{"formula": "(110)-oriented Ga₅Fe surface", "sg": "I4/mcm", "case": "a half layer of Ga termination above Ga", "xc": "r²SCAN", "on-site magnetic moment μ of the outermost Fe atoms [μ_B]": 2.05}
{"formula": "(111)-oriented FeB surface", "sg": "Cmcm", "case": "B termination above Fe", "xc": "r²SCAN", "on-site magnetic moment μ of the outermost Fe atoms [μ_B]": 2.32}
{"formula": "(11-20)-oriented CuGdO₂ surface", "sg": "R-3m", "case": "CuGdO2 termination above CuGdO2", "xc": "r²SCAN", "on-site magnetic moment μ of the outermost Gd atoms [μ_B]": 6.79}
{"formula": "(100)-oriented FeMnB₂ surface", "sg": "P2₁/m", "case": "MnB termination above FeB", "xc": "r²SCAN", "on-site magnetic moment μ of the outermost Mn atoms [μ_B]": 2.88, "on-site magnetic moment μ of the outermost Fe atoms [μ_B]": 2.26}